* (101) face of alpha-cristobalite (SiO₂) bearing 4.9 NH₂ groups per square nanometer, C atom (in C9H24HfN3; bonded to 3 H and N; one of 3 alike) of the adsorbed product of the step N-H* + Hf(NEtMe)4 → N-Hf(NEtMe)3* + HNEtMe, coverage 0.61 × 10¹⁴ cm⁻²: r²SCAN ΔSCF on r²SCAN+rVV10 geometries (remark: not checked against measurements; one of several forms of this termination; the surface is metastable, as it has a lower form; the product may have lower forms) C 1s core-level shift relative to C bonded to 3 H and one N in gas-phase Hf(NEtMe)4 -0.99 eV, initial-state contribution to the C 1s core-level shift relative to C bonded to 3 H and N in gas-phase Hf(NEtMe)4 -0.57 eV, final-state component of ΔBE(C 1s) vs. C bound to 3 H and N in Hf(NEtMe)4(g) -0.42 eV
* (0001) face of beta-Si₃N₄ bearing 6.0 NH₂ and 6.0 NH species per square nanometre, C atom (bonded to 2 H, C and Zn; one of 2 alike) of intact adsorbed ZnEt2, coverage 0.67 × 10¹⁴ cm⁻²: r²SCAN ΔSCF on r²SCAN+rVV10 geometries (remark: not checked against measurements) core-level C 1s binding-energy shift (relative to C bonded to 2 H, C and Zn in gaseous ZnEt2) -2.22 eV, initial-state part of the C 1s shift (relative to C bonded to 2 H, C and Zn in gaseous ZnEt2) -1.23 eV, final-state (screening) part of the C 1s shift (relative to C bonded to 2 H, C and Zn in gaseous ZnEt2) -0.99 eV